r²SCAN+rVV10 shifted to the HSE06 gap gives K2SrCdSb2 (space group Pmc21) a calculated absorption onset relative to the band gap of 0.12 eV, a direct absorption onset at α = 10 μm⁻¹ of 2.12 eV, a coefficient of direct absorption for 589 nm light of 9.7 per μm and a limiting efficiency of a 0.5-micrometre-thick solar cell based on the direct absorption spectrum of 26.0 %. r²SCAN+rVV10 shifted to the HSE06 gap gives Pb2Cs3I3Br4 (space group Immm) a calculated absorption onset relative to the band gap of 0.00 eV, a direct absorption onset at α = 10 μm⁻¹ of 2.94 eV, a coefficient of direct absorption for 589 nm light of 0.00 per μm and a limiting efficiency of a 0.5-micrometre-thick solar cell based on the direct absorption spectrum of 14.5 %. r²SCAN shifted to the HSE06 gap gives LiSr2GeH (space group P21/m) a calculated absorption onset relative to the band gap of 0.24 eV, a direct absorption onset at α = 10 μm⁻¹ of 1.57 eV, a coefficient of direct absorption for 589 nm light of 38 per μm and a limiting efficiency of a 0.5-micrometre-thick solar cell based on the direct absorption spectrum of 26.2 %. r²SCAN shifted to the HSE06 gap gives strontium calcium palladium oxide (SrCaPdO3) (space group Imm2) a calculated absorption onset relative to the band gap of 0.78 eV, a direct absorption onset at α = 10 μm⁻¹ of 3.41 eV, a coefficient of direct absorption for 589 nm light of 0.00 per μm and a limiting efficiency of a 0.5-micrometre-thick solar cell based on the direct absorption spectrum of 4.2 %. r²SCAN+rVV10 shifted to the HSE06 gap gives cesium rubidium vanadium selenide (CsRbVSe3) (space group C2/m) a calculated absorption onset relative to the band gap of 0.16 eV, a direct absorption onset at α = 10 μm⁻¹ of 3.29 eV, a coefficient of direct absorption for 589 nm light of 0.00 per μm and a limiting efficiency of a 0.5-micrometre-thick solar cell based on the direct absorption spectrum of 10.6 %. r²SCAN+rVV10 shifted to the HSE06 gap predicts that C26H24CoN10O4S4 (space group P-1) has a calculated absorption onset relative to the band gap of 0.05 eV, a direct absorption onset at α = 10 μm⁻¹ of 4.10 eV, a coefficient of direct absorption for 589 nm light of 0.00 per μm and a limiting efficiency of a 0.5-micrometre-thick solar cell based on the direct absorption spectrum of 13.8 %. r²SCAN shifted to the HSE06 gap + spin-orbit coupling predicts that SrAgBiS3 (space group P21/m) has a calculated absorption onset relative to the band gap of 0.50 eV, a direct absorption onset at α = 10 μm⁻¹ of 2.41 eV, a coefficient of direct absorption for 589 nm light of 3.9 per μm and a limiting efficiency of a 0.5-micrometre-thick solar cell based on the direct absorption spectrum of 20.3 %. r²SCAN shifted to the HSE06 gap predicts that GaBa5LiN3F5 (space group Pnma) has a calculated absorption onset relative to the band gap of 0.25 eV, a direct absorption onset at α = 10 μm⁻¹ of 2.82 eV, a coefficient of direct absorption for 589 nm light of 0.00 per μm and a limiting efficiency of a 0.5-micrometre-thick solar cell based on the direct absorption spectrum of 11.2 %. r²SCAN+rVV10 shifted to the HSE06 gap predicts that CsPuGeSe3 (space group P21/m) has a calculated absorption onset relative to the band gap of 0.26 eV, a direct absorption onset at α = 10 μm⁻¹ of 2.27 eV, a coefficient of direct absorption for 589 nm light of 4.8 per μm and a limiting efficiency of a 0.5-micrometre-thick solar cell based on the direct absorption spectrum of 26.2 %. r²SCAN+U shifted to the HSE06 gap predicts that Fe10OF19 (space group Amm2) has a calculated absorption onset relative to the band gap of 1.50 eV, a direct absorption onset at α = 10 μm⁻¹ of 3.36 eV, a coefficient of direct absorption for 589 nm light of 0.00 per μm and a limiting efficiency of a 0.5-micrometre-thick solar cell based on the direct absorption spectrum of 3.4 %. r²SCAN shifted to the HSE06 gap + spin-orbit coupling predicts that LaBiS3 (space group P21/m) has a calculated absorption onset relative to the band gap of 0.20 eV, a direct absorption onset at α = 10 μm⁻¹ of 2.19 eV, a coefficient of direct absorption for 589 nm light of 9.3 per μm and a limiting efficiency of a 0.5-micrometre-thick solar cell based on the direct absorption spectrum of 26.4 %. r²SCAN+rVV10 shifted to the HSE06 gap gives potassium silver cerium chloride (K3Ag2CeCl9) (space group P-3m1) a calculated absorption onset relative to the band gap of 0.33 eV, a direct absorption onset at α = 10 μm⁻¹ of 1.54 eV, a coefficient of direct absorption for 589 nm light of 13 per μm and a limiting efficiency of a 0.5-micrometre-thick solar cell based on the direct absorption spectrum of 23.9 %.